TiW2Nb3C3 in R3 by r2SCAN+SOC → ΔHf -0.50 eV atom⁻¹
CsRb2RhF6 in R-3 by DFT (r2SCAN) → ΔHf -2.59 eV atom⁻¹
InGaAl2P4 in P-4m2 by DFT (LDA) (remark: doubtful: it includes the strain energy of another functional's geometry) → ΔHf -0.44 eV atom⁻¹
YTiAl4 in F-43m by r2SCAN+D3(BJ) → ΔHf -0.44 eV atom⁻¹